First-principles data

At the the RPA on formation and cohesion (on r²SCAN's orbitals) level, NbGaGe [#63] shows a RPA cohesive energy of 4.89 eV/atom and an ACFDT-RPA formation energy of -0.37 eV/atom.
At the r²SCAN level, a CdIn4Sb4S(11-20) slab [#160] shows a VBM depth below vacuum of 4.91 eV.
According to r²SCAN's bands and phonons, by Fröhlich's formula, CaBe2P2 [#164] has a larger of the electron and hole Fröhlich coupling constants, using r2SCAN phonons of 0.7.
At the r²SCAN+rVV10 level, an Al2SiSe(103) slab [#122] shows a surface energy γ of 1.00 J m-2.
According to r²SCAN, cubic TiC has a shear modulus G of 193 GPa and a Young's modulus E of 466 GPa. In experiments on it, the shear modulus is 182 GPa (cubic, polycrystal, 293 K, isotropic average from single-crystal data) and the Young's modulus is 430 GPa (298 K).
At the r²SCAN level, Mn3Ni5 [#65] shows a mass density of 8.28 g/cm³, an energy relative to competing phases of 29 meV per atom, an E_coh per atom of 4.34 eV/atom and a density of states at the Fermi level of 0.62 per eV per atom.
According to r²SCAN, a Zr8Bi(061) slab [#63] has a surface energy γ of 1.52 J m-2.
At the r²SCAN level, Mo2Ni3Ge [P63/mmc] shows a mass density of 9.81 g/cm³, an energy relative to competing phases of -16 meV per atom, an E_coh per atom of 5.03 eV/atom and a density of states at the Fermi level of 0.69 per eV per atom.